First-principles data

When tetragonal AuPd6Mn (P4/mmm, no. 123) is calculated with r²SCAN, the calculated band gap with SOC is 0.00 eV.
We ran r²SCAN on tetragonal RuMn2Ta3 (P4/mmm, no. 123) and found that its calculated band gap with SOC is 0.00 eV.
When Ta2PdS5 (C2/m) is calculated with HSE06, the calculated band gap with SOC is 0.00 eV.
When orthorhombic Nb2Hf3B6 (Cmmm, no. 65) is calculated with r²SCAN, the calculated band gap with SOC is 0.00 eV.